DFT results

| formula | system | theory | remark | result |
|---|---|---|---|---|
| bare (0001) face of ruthenium | benzaldehyde adsorbed, A = 1.01 nm² per cell | transition-state theory on rev-vdW-DF2//r2SCAN+rVV10 | this method missed its lab check on desorption | Arrhenius E_des for intact molecular desorption at 250 °C 3.35 eV; log10 of the molecular desorption rate constant in s⁻¹ at 150 °C -20.2; log10 of the molecular desorption rate constant in s⁻¹ at 250 °C -12.6; log10 of the molecular desorption rate constant in s⁻¹ at 350 °C -7.4; log10 of the molecular desorption rate constant in s⁻¹ at 450 °C -3.7 |
| gaseous Sn(tBu)⁻ | triplet, anion of: (tert-butyl)tin | ωB97X-D3(BJ) | - | zero point energy (ZPE) 3.254 eV |